Crystal; Symmetry; System; Theory; Result
HfZrAs3Se; P4mm; +1% biaxial strain in the (110) plane; PBE; "density of states within about 0.2 eV of the Fermi level 0.194 states/eV per atom; energy relative to the unstrained cell 3.070 meV/atom; mean in-plane stress, positive in tension 2.351 GPa"
Hf5Sc; #189; -; LDA; density of states within about 0.2 eV of the Fermi level 0.687 states/eV per atom
HfTaNb2N4; P2/m; at 2.5 GPa; revTPSS; density of states within about 0.2 eV of the Fermi level 0.389 states/eV per atom
CNTi2; #166; -; LDA; "density of states within about 0.2 eV of the Fermi level 0.316 states/eV per atom; mean Fermi velocity 6.187 10⁵ m/s"